Computed values

Q: What does PET-OMAD-S (machine-learned potential) give for the (10-10) surface plane of dimolybdenum carbide (Mo2C) (P-31m) (4.5 Å thin film)?
A: The surface formation energy is 3.28 J m-2.

Q: What does r2SCAN+D3(BJ) give for AuCuMgY (110) (F-43m) (7.1 Å thin film)?
A: The surface formation energy is 1.33 J m-2.

Q: What does r2SCAN give for AlInS2 (100) (C2) (15.0 Å thin film) (remark: doubtful: this method may have relaxed the cell to another structure than the given one)?
A: The surface formation energy is 0.08 J m-2.

Q: What does WC give for Al3NbNi2 (110) (P4/mmm) (6.0 Å thin film)?
A: The surface formation energy is 2.06 J m-2.